Crystal  Space group  Case  Method  Remark  Result  lab value
Ca₂CuO₂Cl₂  I4/mmm  -  r²SCAN  -  vibrational contribution to the free energy at 50 K 43 meV/atom; vibrational contribution to the free energy at 100 K 41 meV/atom; vibrational contribution to the free energy at 200 K 27 meV/atom; vibrational contribution to the free energy at 298 K 3 meV/atom; vibrational contribution to the free energy at 600 K -110 meV/atom; vibrational contribution to the free energy at 1000 K -318 meV/atom  -
Lu3TaO7  C2221  -  r²SCAN  -  theoretical E_g^dir (with SOC) 3.80 eV  -
SrBiO3  C2/c  electrons  HSE06 with spin–orbit coupling  -  maximum power factor divided by relaxation time at 300 K 5.5 ×10¹⁰ W/(m K² s); maximum power factor divided by relaxation time at 600 K 17 ×10¹⁰ W/(m K² s); maximum power factor divided by relaxation time at 900 K 31 ×10¹⁰ W/(m K² s)  -
AuAlTe2  Ibam  -  r2SCAN+rVV10  -  Au RMS displacement per axis at 298 K 0.181 Å; Al RMS displacement per axis at 298 K 0.126 Å; Te RMS displacement per axis at 298 K 0.125 Å  -
botallackite (Cu₂(OH)₃Cl)  -  -  r2SCAN+rVV10  -  E_form -0.94 eV atom⁻¹  Cu4Cl2(OH)6 (atacamite, Pnma): formation enthalpy = -396.2 kcal/mol, or -0.9545 eV/atom
Sr₃YFeO₆  R3̄c  -  r2SCAN+U  -  upper limit of the phonon spectrum 579 cm-1; ⟨ω_ph⟩ 276 cm-1; first-moment Debye temperature 530 K; largest gap in the vibrational density of states (VDOS) 0 cm-1; zero-point energy 51.4 meV/atom; mass-specific isochoric heat capacity at 298 K 0.461 J/(g K)  -
Ca₃ZnGe₅O₁₄  P321  -  r²SCAN  -  average self-force constant of Ca 108 N/m; average self-force constant of Zn 157 N/m; average self-force constant of Ge 556 N/m; average self-force constant of O 257 N/m  -
bixbyite-type Tm₂S₃  -  -  r²SCAN  -  vibrational contribution to the free energy at 50 K 34 meV/atom; vibrational contribution to the free energy at 100 K 31 meV/atom; vibrational contribution to the free energy at 200 K 13 meV/atom; vibrational contribution to the free energy at 298 K -16 meV/atom; vibrational contribution to the free energy at 600 K -145 meV/atom; vibrational contribution to the free energy at 1000 K -375 meV/atom  -
Zn(AsF₆)F  Imma  electrons in the conduction band  r2SCAN with spin–orbit coupling  -  thermopower at 300 K for a doping level of 1e+18 cm⁻³ -450 uV/K; thermopower at 300 K for a doping level of 1e+19 cm⁻³ -256 uV/K; thermopower at 300 K for a doping level of 1e+20 cm⁻³ -94 uV/K; thermopower at 300 K for a doping level of 1e+21 cm⁻³ -23 uV/K  -
BiInSe2  R3m  -  r2SCAN+rVV10  -  E_form -0.41 eV atom⁻¹  -
SmSbO₄  P2₁/c  -  HSE06  -  high-frequency dielectric constant ε_∞ 3.91; RI 1.98; birefringence 0.054; sub-bandgap reflectance 0.108; electronic polarizability 9.16 Å³ per formula unit  -
Gd3Cu3Sb4  I-43d  at 300 K  r²SCAN  -  κ_L 2.4 W/m·K; k_L (no isotope scattering) 2.4 W/m·K; lattice thermal conductivity at a grain size of 100 nm 1.6 W/m·K; lattice thermal diffusivity 1.3 mm²/s; isochoric heat capacity per unit volume 1.80 MJ/(m³ K); heat-capacity-weighted anharmonic phonon linewidth as a percentage of frequency 1.2  -
Ba₂Sr₃CaMg₂Si₄O₁₆  P3m1  -  r²SCAN  -  NLO coefficient d_powder 0.08 pm/V; d_max for E(2ω) ∥ E(ω) 0.11 pm/V; nonlinear optical Miller delta δ_M 0.008 pm/V  -
sodium electro-sodalite (Na₄Al₃Si₃O₁₂)  -  -  r²SCAN  may be too low, without LO-TO splitting  upper limit of the phonon spectrum 1073 cm-1  -
Ag3(SeO4)F  P-43m  holes  HSE06 with spin–orbit coupling  -  thermopower at 300 K for a doping level of 1e+18 cm⁻³ 656 uV/K; thermopower at 300 K for a doping level of 1e+19 cm⁻³ 458 uV/K; thermopower at 300 K for a doping level of 1e+20 cm⁻³ 264 uV/K; thermopower at 300 K for a doping level of 1e+21 cm⁻³ 106 uV/K  -
FeSnF₆  P1̄  -  r2SCAN+U and HSE06  -  static relative permittivity 5.4  -
Fe₄TeSe₃  Amm2  T = 300 K  r2SCAN+rVV10  -  frequency at 50% cumulative lattice thermal conductivity for 100 nm grains 50 cm-1; frequency at 90% cumulative lattice thermal conductivity for 100 nm grains 134 cm-1  -
AgGa₃As₂Se₂  P4̄m2  -  r²SCAN  -  mass-specific isochoric heat capacity at 298 K 0.301 J/(g K)  -
RhAsP  P2₁/c  electrons in the conduction band  HSE06 with spin–orbit coupling  -  thermopower at 600 K for a doping level of 1e+18 cm⁻³ -764 uV/K; thermopower at 600 K for a doping level of 1e+19 cm⁻³ -579 uV/K; thermopower at 600 K for a doping level of 1e+20 cm⁻³ -381 uV/K; thermopower at 600 K for a doping level of 1e+21 cm⁻³ -186 uV/K  -
La₃GaO₆  Cmc2₁  -  r²SCAN  -  max. polar LO freq. 644 cm-1  -
Ba₃Zr₂TiO₉  P3̄m1  -  r²SCAN  -  conduction-band Fröhlich electron–phonon coupling constant 2.43; binding energy of the electron polaron 192 meV; polaronic electron mass 1.4 m_0; Fröhlich α (holes) 3.55; polaron binding energy E_p (holes) 285 meV; polaronic hole mass 4.4 m_0  -
InGa₂As₃  Cc  T = 600 K  r2SCAN+rVV10  -  cubic-to-harmonic force ratio in percent at classical thermal displacements 24; percent 4-phonon contribution to τ⁻¹ of heat-carrying phonons 17; percentage contribution of tunneling to thermal conductivity 3  -
BaIn₂Te₄  Cccm  -  r2SCAN+rVV10  -  Ba RMS displacement per axis at 298 K 0.134 Å; In RMS displacement per axis at 298 K 0.132 Å; Te RMS displacement per axis at 298 K 0.129 Å  -
IrP3O9  P-1  at 600 K  r²SCAN  -  frequency at 50% cumulative lattice thermal conductivity for 100 nm grains 64 cm-1; frequency at 90% cumulative lattice thermal conductivity for 100 nm grains 353 cm-1  -